Computed values

When a (110)-oriented surface of Hf4MoPd (space group #123) (d_slab = 9.4 Å) is calculated with DFT-PBEsol, the surface formation energy is 1.95 J/m2.
When a (11-20)-oriented surface of CoPt (space group #160) (d_slab = 6.7 Å) is calculated with r2SCAN+rVV10 (remark: doubtful: it includes the strain energy of another functional's geometry), the surface formation energy is 2.40 J/m2.
When a (001)-oriented surface of CrAsSe (space group #198) (d_slab = 9.0 Å) is calculated with DFT-r2SCAN, the surface formation energy is 0.83 J/m2.
We ran DFT-r2SCAN on a (11-20)-oriented surface of Li2PbF6 (space group #162) (d_slab = 5.0 Å) (remark: doubtful: it includes the strain energy of another functional's geometry) and found that its surface formation energy is 0.56 J/m2.
When a (001)-oriented surface of Ta2NbW3Mo6 (space group #71) (d_slab = 20.1 Å) is calculated with DFT-r2SCAN, the surface formation energy is 3.15 J/m2.
We ran DFT-HSE06 on a (110)-oriented surface of Sc2CoGa (space group #225) (d_slab = 9.0 Å) (remark: not the ground state; doubtful: it includes the strain energy of another functional's geometry) and found that its surface formation energy is 1.80 J/m2.
When a (010)-oriented surface of Zr2TiIr2In3 (space group #38) (d_slab = 12.9 Å) is calculated with DFT-PBEsol, the surface formation energy is 1.93 J/m2.
When a (001)-oriented surface of Y2Sc5N7 (space group #12) (d_slab = 14.3 Å) is calculated with r2SCAN+SOC (remark: doubtful: it includes the strain energy of another functional's geometry), the surface formation energy is 1.89 J/m2.
We ran DFT-HSE06 on a (100)-oriented surface of Mg2Sn5 (space group #127) (d_slab = 5.2 Å) (remark: doubtful: it includes the strain energy of another functional's geometry) and found that its surface formation energy is 0.47 J/m2.
When a (100)-oriented surface of La2Au2Al (space group #127) (d_slab = 11.8 Å) is calculated with vdW-DF3-opt1 (remark: doubtful: it includes the strain energy of another functional's geometry), the surface formation energy is 1.25 J/m2.
When a (001)-oriented surface of Ca2BiF (space group #14) (d_slab = 10.3 Å) is calculated with DFT-HSE06, the surface formation energy is 0.32 J/m2.
When a (110)-oriented surface of MgY5Sc4 (space group #123) (d_slab = 9.7 Å) is calculated with DFT-PBEsol, the surface formation energy is 1.10 J/m2.
When a (001)-oriented surface of Pd4Ag (space group #71) (d_slab = 6.9 Å) is calculated with MACE-MPA-0 (machine-learned potential), the surface formation energy is 1.52 J/m2.
We ran DFT-PBEsol on the (100) surface of Zr3CP (space group Cmcm) (3.4 Å film) and found that its surface formation energy is 2.25 J/m2.
We ran DFT-PBEsol on a (001)-oriented surface of NbMn4P2 (space group #136) (d_slab = 5.4 Å) and found that its surface formation energy is 3.10 J/m2.
We ran DFT-PBEsol on the (101) surface of Fe4Al3 (space group I4/mmm) (8.7 Å film) and found that its surface formation energy is 2.43 J/m2.
We ran DFT-HSE06 on a (110)-oriented surface of Ba2AuP (space group #225) (d_slab = 8.3 Å) and found that its surface formation energy is 0.50 J/m2.
We ran AM05 on a (010)-oriented surface of La2NiAu2 (space group #12) (d_slab = 6.0 Å) (remark: doubtful: it includes the strain energy of another functional's geometry) and found that its surface formation energy is 1.35 J/m2.
When a (110)-oriented surface of ScHfIr2 (space group #123) (d_slab = 8.8 Å) is calculated with optB88-vdW (remark: doubtful: it includes the strain energy of another functional's geometry), the surface formation energy is 1.97 J/m2.
We ran r2SCAN+rVV10 on a (100)-oriented surface of ordered In0.5Al0.5P0.5As0.5 (space group #31) (d_slab = 4.1 Å) (remark: doubtful: it includes the strain energy of another functional's geometry) and found that its surface formation energy is 0.74 J/m2.
We ran MS-PBEl on a (10-10)-oriented surface of TiRhP (space group #189) (d_slab = 16.2 Å) (remark: doubtful: it includes the strain energy of another functional's geometry) and found that its surface formation energy is 2.34 J/m2.
When the (10-11) surface of Nb7Mn6 (space group R-3m) (4.2 Å film) is calculated with DFT-r2SCAN, the surface formation energy is 2.32 J/m2.
When a (110)-oriented surface of ordered TiIn0.8Ga0.2 (space group #123) (d_slab = 8.3 Å) is calculated with PET-OMat-S (machine-learned potential), the surface formation energy is 1.16 J/m2.
We ran optPBE-vdW on a (001)-oriented surface of RuZnO4 (space group #13) (d_slab = 5.0 Å) (remark: doubtful: it includes the strain energy of another functional's geometry) and found that its surface formation energy is 0.92 J/m2.